formula	case	functional	remark	energy of solution of rutile TiO₂ with formation of monoclinic HfO₂ [eV per Ti]
substrate-free Hf₀.₅Zr₀.₅O₂ film with a thickness of 6 cation layers, cut parallel to the (111) plane of the polar Pca21 crystal	polar axis c, Hf and Zr in alternate planes, with 1 × (OH⁻ added on the positive face and H⁺ added on the negative face), doped with 1 Ti for Hf per 45 Å² cell, dopants in the outermost cation layer at the polarization's positive face	r²SCAN on r²SCAN+rVV10 geometries	not checked against measurements	0.018
substrate-free HfO₂ film with a thickness of 6 cation layers, cut parallel to the (111) plane of the polar Pca21 crystal	polar axis c, with 1 × (OH⁻ added on the positive face and H⁺ added on the negative face), doped with 1 Ti for Hf per 45 Å² cell, dopants in the middle layers	PBEsol on r²SCAN+rVV10 geometries	not checked against measurements	0.348